Computed values

r²SCAN+rVV10 predicts that monoclinic HfO$_2$, space group P21/c (film constrained in plane to the (001) net of the polar phase, biaxially strained by -3%, in its own energetically favored orientation) (remark: not checked against measurements) has an energy referenced to the polar Pca21 film of -38.3 meV per formula unit. GGA-PBEsol predicts that antipolar orthorhombic (Pbca) HfO2 with Mg on 3.12% of the cation sites and compensating vacancies on 1.56% of the O sites (clamped to the polar phase's (001) plane at +3% biaxial strain, in its own lowest orientation, one quasi-random Hf31MgO63 cell) (remark: not checked against measurements) has an energy referenced to the polar Pca21 film of -28.6 meV per formula unit. r²SCAN+rVV10 gives the polar Pca2₁ phase of Hf$_{0.5}$Zr$_{0.5}$O$_2$ with 6.25 cat.% Y and compensating vacancies on 1.56% of O sites (in-plane cell vectors of the polar phase's (001) plane scaled by +1% biaxial strain, own orientation of lowest energy, one special quasi-random Hf$_{15}$Zr$_{15}$Y$_2$O$_{63}$ cell) (remark: not checked against measurements) an energy referenced to the polar Pca21 film of -5.5 meV per formula unit. HSE06 on r²SCAN+rVV10 geometries predicts that O-deficient, Ca-doped monoclinic Hf$_{0.5}$Zr$_{0.5}$O$_2$ (P21/c), 3.12% of cation sites holding Ca and 1.56% of O sites empty for charge neutrality (in-plane cell vectors of the polar phase's (111) plane scaled by +1% biaxial strain, own orientation of lowest energy, one special quasi-random Zr$_{16}$Hf$_{15}$CaO$_{63}$ cell) (remark: not checked against measurements) has an energy referenced to the polar Pca21 film of 34.8 meV per formula unit. LDA gives polar orthorhombic (Pca21) Hf0.5Zr0.5O2 with La on 6.25% of the cation sites and compensating vacancies on 1.56% of the O sites (clamped to the polar phase's (001) plane at -1% biaxial strain, in its own lowest orientation, one quasi-random Hf15Zr15La2O63 cell) (remark: not checked against measurements) an energy referenced to the polar Pca21 film of 0.0 meV per formula unit. LDA gives antipolar orthorhombic (Pbca) HfO2 with Sr on 3.12% of the cation sites and compensating vacancies on 1.56% of the O sites (clamped to the polar phase's (111) plane at +2% biaxial strain, in its own lowest orientation, one quasi-random Hf31SrO63 cell) (remark: not checked against measurements) an energy referenced to the polar Pca21 film of -7.8 meV per formula unit. r²SCAN gives tetragonal (P42/nmc) Hf0.5Zr0.5O2 with Sc on 6.25% of the cation sites and compensating vacancies on 1.56% of the O sites (clamped to the polar phase's (111) plane at 0% biaxial strain, in its own lowest orientation, one quasi-random Hf15Zr15Sc2O63 cell) (remark: the same calculation in r2SCAN+rVV10 missed its lab check) an energy referenced to the polar Pca21 film of 38.5 meV per formula unit. GGA-PBEsol predicts that antipolar orthorhombic Pbca Hf$_{0.5}$Zr$_{0.5}$O$_2$ with a germanium cation fraction of 6.25% (in-plane cell vectors of the polar phase's (111) plane scaled by 0% biaxial strain, own orientation of lowest energy, one special quasi-random Hf$_{15}$Zr$_{15}$Ge$_2$O$_{64}$ cell) (remark: not checked against measurements) has an energy referenced to the polar Pca21 film of 12.3 meV per formula unit.